With r2SCAN, we obtain for BaBeF4 (I41/a) a net magnetization of 0.00 μB/atom. Calculations on WO2F (P4/mmm) with r2SCAN+rVV10 yield a net magnetization of 0.00 μB/atom. Calculations on scheelite-type NaReO4 with r2SCAN yield a net magnetization of 0.00 μB/atom. With r2SCAN, we obtain for YPt2Be2C (I4/mmm) a net magnetization of 0.00 μB/atom.